Computed values

crystal & symmetry & method & result & experimental value \\
\hline
trigonal Al₂GeNi₉ & P3̄m1 & SevenNet-l3i5 (machine-learned potential) & elastic constant C44 66.44 GPa; Poisson's ratio (Hill average) 0.329; longitudinal speed of sound in a polycrystal 6.093 km/s; transverse speed of sound in a polycrystal 3.077 km/s; elastic Debye temperature 457.9 K & - \\
rhombohedral SSb₂Te₂ & R3m & SevenNet-0+D3(BJ) (machine-learned potential) & elastic constant C44 3.12 GPa; Poisson's ratio (Hill average) 0.419 & - \\
CdHgZnTe3 & P3m1 & Stillinger-Weber (force field) & elastic constant C44 14.57 GPa; Poisson's ratio (Hill average) 0.329; longitudinal speed of sound in a polycrystal 3.262 km/s; transverse speed of sound in a polycrystal 1.646 km/s; elastic Debye temperature 173.3 K & - \\
tetragonal GeLi₂S₄Sr & I4̄2m & DFT (r2SCAN) & elastic constant C44 26.69 GPa; Poisson's ratio (Hill average) 0.262; longitudinal speed of sound in a polycrystal 5.143 km/s; transverse speed of sound in a polycrystal 2.923 km/s; elastic Debye temperature 349.9 K & - \\
Hf3ZrAl4N8 & P-3m1 & PET-OMat-S (machine-learned potential) & elastic constant C44 120.0 GPa; highest zone-centre vibration of the computed cell 679.8 cm⁻¹; energy of mixing from ZrAlN2 and HfAlN2 in the P-3m1 structure -1.350 meV/atom; Poisson's ratio (Hill average) 0.222; longitudinal speed of sound in a polycrystal 7.297 km/s; transverse speed of sound in a polycrystal 4.363 km/s & - \\
hexagonal Ga₂SeTe & P6̄m2 & PBE+D4 & elastic constant C44 11.30 GPa & - \\
chalcopyrite As₂GeZn & I4̄2d & PET-OMAD-S+D3(BJ) (machine-learned potential) & elastic constant C44 49.08 GPa; Poisson's ratio (Hill average) 0.274; longitudinal speed of sound in a polycrystal 4.672 km/s; transverse speed of sound in a polycrystal 2.607 km/s; elastic Debye temperature 309.7 K & transverse speed of sound = 2.73 km/s, Debye temperature = 263 K (from elastic constants) \\
hexagonal Co₄TaW & P6̄m2 & EAM (force field) & elastic constant C44 55.47 GPa; Poisson's ratio (Hill average) 0.350 & - \\